Simulation summary

Q: What does r2SCAN give for an In atom (bonded to 5 O; 3.38 Å from the defect) at an O vacancy (charge 0; the missing O was bonded to 1 In and 2 Ga; nearest metals Ga at 1.5 Å, In at 1.7 Å, Ga at 2.5 Å, Zn at 3.3 Å and In at 3.4 Å) in InGaZnO4 in a low-density amorphous state at 5.53 g/cm³ (remark: not checked against measurements; a learned potential made the glass; with the core hole its sign may differ)?
A: The initial-state In 1s binding-energy shift (relative to its element's mean in the defect-free film) is 0.13 eV and the initial-state In 1s binding-energy shift (relative to the same atom without the defect) is -0.27 eV.

Q: What does harmonic transition-state theory on RPBE//rev-vdW-DF2 give for cleavage of chlorine from surface-bound Al(CH3)2Cl, with Al(CH3)2 and Cl both staying adsorbed, on Al3Ta(110) terminated by aluminum (remark: the saddle is mainly another motion than the bond's breaking)?
A: The log10 of the forward rate constant in s⁻¹ (200 °C) is 7.6, the log10 of the forward rate constant in s⁻¹ (300 °C) is 8.5, the log10 of the forward rate constant in s⁻¹ (400 °C) is 9.2, the log10 of the backward rate constant in s⁻¹ (300 °C, per site at unit coverages) is 10.4 and the log10 of the reaction probability per collision from the gas (300 °C) is -4.5.

Task: estimate the r2SCAN+rVV10 result for the polar Pca2₁ phase of Hf0.5Zr0.5O2 with 18.8 cat.% Sn (zero stress, one Hf13Zr13Sn6O64 SQS supercell, coherent switching path through the t-phase).
Answer: mean travel of the anions relative to the cations 0.512 Å and effective charge of an anion over its travel -1.91 e

Q: What does transition-state theory on r2SCAN+rVV10 give for the reaction Ru(tmm)(CO)3 → Ru(tmm)(CO)2* + CO (Ru(tmm)(CO)3 = tricarbonyl(trimethylenemethane)ruthenium) on amorphous MoO3 with 4.1 × 10¹⁴ OH/cm² (model of Mo native oxide) (surface cell area 1.46 nm², p = 10 Pa) (remark: this method missed its lab check on sticking probabilities; a lower path may exist; its electronic state is in doubt; may be too low, as electrons probably enter the slab's coarsely sampled conduction band; one patch of a glass that a learned potential made; with estimated vibrations)?
A: The log10 of the prefactor of the reaction from the adsorbed state in s⁻¹ (250 °C) is 13.2 and the log10 of the rate constant of the reaction from the adsorbed state in s⁻¹ (250 °C) is -4.9.

Q: What does ωB97M-V//r2SCAN+rVV10 give for the reaction N-[C2H6ClSi]* + Ru(EtCp)2 → N-Ru(EtCp)* + [C2H6ClSi]EtCp (Ru(EtCp)2 = bis(ethylcyclopentadienyl)ruthenium) at a full inhibitor layer of dichlorodimethylsilane (bound by SiMe2Cl2 + H* → SiC2H6Cl* + HCl; 2.6 per nm²), less one molecule per cell, on NH2/NH-terminated amorphous Si3N4 (4.3 NH2/nm², 4.3 NH/nm²) (1.16 nm² supercell) (remark: not checked against measurements; from a constrained structure, not a true saddle; its edge-sharing tetrahedra may be unusually reactive; one patch of a glass that a learned potential made; the slab has a lower form)?
A: The transition-state energy (relative to the separated reactants) is 5.19 eV and the activation barrier (from the adsorbed state) is 6.27 eV.

Q: What does one-shot HSE06 on r2SCAN+rVV10 orbitals and geometries give for a free-standing (011) film of 8 cation layers cut from monoclinic (P21/c) ZrO2 (with 2 H2O taken up on each face per 38 Å² cell) (remark: not checked against measurements; sensitive to the arrangement of H)?
A: The change in ionisation energy from the bare film (from the bulk band edge, mean of both faces) is 0.44 eV.

Task: estimate the r2SCAN+rVV10 result for the reaction Mg(C5H5)2(g) + NH2* → NH(MgC5H5)* + C5H6(g) (exchange with a surface group; the two bonds swap partners) at a surface Ga atom on otherwise H-terminated Al0.25Ga0.75N(0001) (H on 3 of every 4 surface atoms, including a neighbouring Ga, 1.04 nm² slab cell) (remark: one random arrangement of the alloy; the surface rearranged as it relaxed).
Answer: zero-point correction to the reaction energy (from the separated reactants to the separated products) -0.07 eV

Task: estimate the PBEsol on HSE06 geometries result for a vacancy of P in zinc-blende InP (F-43m) (charge +2, spin 1/2, about C3v symmetry, nucleus: In with 4 P at 2.55 to 2.59 Å, 3.99 Å from the atom with the most spin, mean of 3 alike) (remark: this charge is never the stable one).
Answer: net spin on the atom (in its Voronoi cell) 0.005 electrons

Q: What does PBE0-D3(BJ) give for gaseous SbF2?
A: The dipole moment is 3.12 D, the HOMO energy is -6.34 eV, the computed HOMO-LUMO gap is 3.28 eV, the zero-point energy is 8.8 kJ/mol, the standard entropy at 298 K is 287 J/(mol K) and the harmonic wavenumber of the strongest infrared band is 620 cm-1.

Q: What does transition-state theory on r2SCAN+rVV10 give for NH3 adsorbed on a full inhibitor layer of (dimethylamino)trimethylsilane (bound by SiMe3(NMe2) → SiC5H14N* + ½ H2; 1.9 per nm²) on Ru (0001), bare (surface cell area 1.57 nm², p = 10 Pa) (remark: this method missed its lab check on layers' densities and losses)?
A: The log10 of the equilibrium fractional coverage by the intact molecule, ignoring reactions (250 °C) is -4.8.

Q: What does B3LYP-D4/C-PCM with no outer waters give for [Zn(C6H4O2)2]2- (solvent: water) (distorted tetrahedral, singlet, ligand bound by 4 phenolic O; ligand, in any protonation state: catecholate)?
A: The highest harmonic wavenumber is 3181 cm-1.

Task: estimate the PBEsol result for Mn substituting for Ni at the (110) twin boundary in MnP-type NiSi (1.47 solute atoms per nm²) (remark: the functionals differ on the solute's moment).
Answer: magnetic moment of the Mn solute 0.61 μB